First-principles data

baddeleyite-type HfO2, complex of substitutional Si on the Hf site and substitutional Ti on the Hf site, charge -1, spin 1/2, about C1 symmetry, nucleus: Hf with 7 O at 2.05 to 2.25 Å, 3.33 Å from the atom with the most spin
functional: HSE
net unpaired spin inside the atomic Voronoi polyhedron: 0.003 electrons
Nd↑ − Nd↓ in the atom's PAW sphere: 0.002 electrons

cubic Y2O3, complex of substitutional Ca on the Y site and substitutional Zr on the Y site, charge -1, spin 1/2, on the Y site with 6 O at a mean 2.28 Å and the Y site with 6 O at a mean 2.28 Å, about C1 symmetry, nucleus: Y with 6 O at 2.27 to 2.33 Å, 3.82 Å from the atom with the most spin
functional: r²SCAN on HSE06 geometries
net unpaired spin inside the atomic Voronoi polyhedron: 0.102 electrons

zinc-blende SiC, substitutional Au on the Si site, 3C polytype, charge -2, spin 1/2, about Cs symmetry, nucleus: Au with 4 C at 2.14 to 2.15 Å, part of the defect, 2.14 Å from the atom with the most spin
functional: r²SCAN on HSE06 geometries
net unpaired spin inside the atomic Voronoi polyhedron: 0.221 electrons

HfZrO4 (Pc), La on Hf's site next to Ta on Hf's site, polar orthorhombic phase, Hf and Zr in alternate (001) planes, charge -1, spin 1/2, about C1 symmetry, nucleus: Ta with 7 O at 1.97 to 2.32 Å, part of the defect and with the most spin
functional: HSE
net unpaired spin inside the atomic Voronoi polyhedron: 0.676 electrons
integrated s spin density inside the atomic PAW sphere: 0.084 electrons
p-projected spin magnetization within the atom's PAW sphere: 0.001 electrons
Nd↑ − Nd↓ in the atom's PAW sphere: 0.669 electrons
f-projected spin magnetization within the atom's PAW sphere: 0.001 electrons

diamond cubic Si (Fd-3m), Zn on Si's site next to interstitial Li, charge 0, spin 1/2, about C1 symmetry, nucleus: Si with 3 Si at 2.33 to 2.37 Å, 1 Zn at 2.50 Å and 1 Li at 2.68 Å, with the most spin
functional: r²SCAN on HSE06 geometries
remark: probably depends on the cell's size
net unpaired spin inside the atomic Voronoi polyhedron: 0.146 electrons